* In-Ga-O in the amorphous phase (In:Ga at. ratio 2:1), O atom (neighbours Ga at 1.80 Å (which has 4 O), Ga at 1.92 Å (5 O), In at 2.16 Å (6 O)), defect-free, melt-quenched sample 5, broadened by 1 eV, energy scale aligned to the experimental peak of ZnO: r²SCAN with half a core hole (remark: not checked against measurements; a learned potential made the glass) O K-edge absorption cross section at the 1st of 3 peaks 1.05 Mb, O K-edge XANES peak height (absolute cross section, 2nd of 3 peaks) 1.06 Mb, O K-edge XANES peak cross-section (peak 3 of 3) 0.43 Mb
* product complex of the gas-phase ligand exchange WH2Cp2 + BCl3 → WHCp2Cl + BHCl2, in the singlet electronic state: r²SCAN-D4//ωB97X-D3(BJ) (remark: not checked against measurements) ΔH_298 with respect to the isolated reactants -38.8 kJ/mol
* a-SiO2 with 1.4 free OH/nm², reaction Si(tfac)3* + Htfac(g) → Si(tfac)4* + H* (on O) (tfac = trifluoroacetylacetonate) at a top Si atom (originally bonded to 4 O), A = 1.45 nm² per surface cell: RPBE//r²SCAN+rVV10 (remark: not checked against measurements; a state may be metastable; another Si also takes a fifth neighbour, which the equation doesn't show; crowded by its periodic images; one patch of a glass that a learned potential made; the site is in a strained three-membered ring; the surface is metastable, as it has a lower form) ΔE of ligand uptake 0.06 eV
* HfZrO4 (hafnium zirconium oxide) [Pc], tungsten substituting for hafnium neighboring lanthanum substituting for hafnium (W_{Hf}–La_{Hf}), ordered phase of the alloy, minimum-energy defect configuration at each q: DFT-HSE06 (remark: the supercell may bias an open shell's anisotropy; its two charges lie on unlike sites or axes; not checked against measurements) thermodynamic transition level ε(0/-1) relative to the valence band maximum at a hydrostatic volumetric strain of -1.5% 3.774 eV, thermodynamic transition level ε(0/-1) relative to the valence band maximum at a hydrostatic volumetric strain of +1.5% 3.690 eV, defect level E(0/-1) − Ev, (001) biaxial strain of -2% 3.783 eV, (0/-1) charge transition level above the VBM at -1% strain under uniaxial stress along [100] 3.717 eV, (0/-1) charge transition level above the VBM at +1% strain under uniaxial stress along [100] 3.735 eV
* amorphous In-Ga-Zn-O (In:Ga:Zn = 3:2:1), O atom (neighbours In at 2.03 Å (which has 4 O), Ga at 2.12 Å (4 O), In at 2.15 Å (6 O), In at 2.28 Å (5 O); 2.33 Å from the defect) at an O vacancy holding one H (charge +1; as H on metal; the missing O was bonded to 1 In, 1 Ga and 1 Zn; nearest metals Ga at 1.8 Å, Zn at 1.9 Å, In at 2.3 Å, Ga at 3.2 Å and Ga at 3.5 Å): DFT-r2SCAN (remark: such values missed their lab check; a learned potential made the glass) oxygen-17 quadrupolar coupling C_Q -2.07 MHz, electric-field-gradient (EFG) asymmetry η 0.69
* amorphous In-Ga-Zn oxide (In:Ga:Zn = 2:3:1), metal with a share of the trapped electrons at an O vacancy holding one H (charge -1; with two electrons trapped on metals): LAK on r²SCAN geometries (remark: such values missed their lab check; a learned potential made the glass; some sites may ionize in a larger cell; some sites aren't minima in HSE06; some sites include a lasting rearrangement of the glass; most sites are probably less stable than at charge +1) average magnitude of C_Q(⁷¹Ga) over 24 such Ga sites 21.9 MHz, lowest absolute value of e²qQ/h (C_Q) for ⁷¹Ga among 24 such sites occupied by gallium 8.6 MHz, max abs(C_Q) of ⁷¹Ga for 24 sites with Ga as that atom 36.0 MHz, 1σ spread in the absolute ⁷¹Ga quadrupole coupling constant C_Q across 24 sites where the atom is Ga 7.7 MHz
* unfunctionalized RuO2(110), ordered monolayer of the phosphonic acid C4H11O3P (R-PO(OH)2 → RPO3H* + H*, R = butyl, H* on a surface anion): BEEF-vdW on rev-vdW-DF2 geometries (remark: not checked against measurements; r2SCAN+rVV10's magnetism here may be an artefact; a small difference, which magnifies errors; at one density or more, not every molecule is bonded to the surface; at one density or more, a proton has passed between the heads, so the equation gives their average form; at one density or more, without spin, though the layer may be magnetic) differential reaction energy per molecule from 3.40 to 5.10 molecules/nm² (negative = favorable) -0.8 eV
* Hf0.5Zr0.5O2:Ce (Pca2₁, Ce on 12.5% of cation sites), (001) thin film, in-plane biaxial strain 0%, one Hf14Zr14Ce4O64 quasirandom supercell, homogeneous ferroelectric switching along the Pbcm path in which O²⁻ penetrates the cation planes: r²SCAN+rVV10 (remark: this method missed its lab check; real films switch at far lower fields) intrinsic coercive field for forward switching, from the steepest slope of the energy path 14.5 MV/cm, homogeneous-switching coercive field from the path's steepest slope, backward 14.4 MV/cm